[r2SCAN+rVV10 with HSE06 band edges] ZrSSe on WTeS (remark: this method failed a lab check: barrier for holes): valence band offset of WTeS with respect to ZrSSe = 0.268 eV